Q: What does r2SCAN with HSE06 band edges give for O vacancy in Ca2ZnO3 (Cmc21) (site 4a at 0 0.37 0.05, in the growth that favours it most) (remark: further charges may be stable)?
A: The formation energy with Fermi level at valence band top (charge +2) is -3.39 eV, the formation energy with Fermi level at valence band top (charge +1) is -0.94 eV and the formation energy with Fermi level at valence band top (charge 0) is 1.53 eV.

Q: What does HSE06 give for the (211) surface of cubic YOF (F-43m) (ending in half a plane of YOF over YOF, from the bulk band edges)?
A: The ionization potential is 7.4 eV.

Task: estimate the HSE06 result for a disordered solid solution of Sc₀.₅Al₀.₅F₃ (No. 167).
Answer: computed band gap 9.0 eV

Q: What does r2SCAN with HSE06 band edges give for Sb vacancy in TaRuSb (F-43m) (remark: further charges may be stable)?
A: The zero phonon line (hole capture at charge 0) is 0.77 eV, the relaxation energy (hole capture at charge 0) is 0.12 eV, the emission peak if radiative (hole capture at charge 0) is 0.66 eV and the emission width at 300 K (hole capture at charge 0) is 0.18 eV.

Q: What does r2SCAN on a learned potential's paths give for Zn migration by the vacancy mechanism in BaZnO2 (P3121) (charge: 2, path: the easiest)?
A: The migration barrier is 2.19 eV.

Task: estimate the r2SCAN result for the (001) face of monoclinic Sc₄Se₃S₂ (No. 12) (S termination above Sc).
Answer: work function 3.9 eV

Task: estimate the r2SCAN with HSE06 band edges result for Mg(Cu) in orthorhombic ScCuBaS₃ (No. 63) (at the chemical potential limit most favorable to the defect).
Answer: formation energy with Fermi level at valence band top (charge +1) -0.52 eV and formation energy with Fermi level at valence band top (charge 0) 1.22 eV

Q: What does HSE06 give for Mn(Ga) in chalcopyrite GaInP₂ (No. 122)?
A: The transition level above valence band (0/-1) is 0.43 eV and the transition level below conduction band (0/-1) is 1.53 eV.

Task: estimate the HSE06 result for a nearest-neighbor F(O)–Ge(La) pair in hexagonal La₂O₃ (No. 164).
Answer: binding energy (positive if they attract) (Fermi level at the host's own trapped hole's level) 0.25 eV, binding energy (positive if they attract) (Fermi level at mid-gap) 0.25 eV and binding energy (positive if they attract) (Fermi level at the conduction band's bottom) 1.70 eV

Q: What does r2SCAN+rVV10 with HSE06 band edges give for Sᵢ in orthorhombic HgLiCsS₂ (No. 67) (at the chemical potential limit most favorable to the defect)?
A: The formation energy with Fermi level at valence band top (charge +2) is 0.04 eV, the formation energy with Fermi level at valence band top (charge +1) is 0.38 eV, the formation energy with Fermi level at valence band top (charge 0) is 0.97 eV, the formation energy with Fermi level at valence band top (charge -1) is 3.93 eV and the formation energy with Fermi level at valence band top (charge -2) is 6.51 eV.

Q: What does r2SCAN give for Niᵢ migration in zinc-blende CdTe (1+ charge state, unpaired electrons: 1) (remark: The search reached its limit of time before it had tried every likely hop, so a lower path is likelier than usual)?
A: The migration barrier (in all three dimensions) is 0.33 eV.

Q: What does HSE06 give for the (10-2) face of monoclinic Bi₃AsS₆ (No. 11) (S termination above S and BiAsS₂, from the bulk band edges)?
A: The ionization potential is 6.0 eV.